Task: estimate the r²SCAN result for Sc2NiIr [P4/mmm].
Answer: electronic density of states at the Fermi level N(EF) 0.45 per eV per atom

Task: estimate the r2SCAN+rVV10 result for hexagonal BaAg3S3 [P63/m, #176].
Answer: electronic density of states at the Fermi level N(EF) 0.41 per eV per atom

Task: estimate the r²SCAN result for Ca2Cu3InGa4 [P-4m2].
Answer: electronic density of states at the Fermi level N(EF) 0.38 per eV per atom

Q: What does r²SCAN give for trigonal LaAl2Ge2 [P-3m1, #164]?
A: The electronic density of states at the Fermi level N(EF) is 0.35 per eV per atom.

Q: What does r²SCAN give for tetragonal CaPdGa5 [P4/mmm, #123]?
A: The electronic density of states at the Fermi level N(EF) is 0.30 per eV per atom.

Task: estimate the r²SCAN result for tetragonal MgNiRh2 [P4/mmm, #123].
Answer: electronic density of states at the Fermi level N(EF) 0.57 per eV per atom

Q: What does r²SCAN give for tetragonal CuAg4Au4 [I4/mmm, #139]?
A: The electronic density of states at the Fermi level N(EF) is 0.25 per eV per atom.

Q: What does r²SCAN give for tetragonal CaAgGa6 [P4/mmm, #123]?
A: The electronic density of states at the Fermi level N(EF) is 0.26 per eV per atom.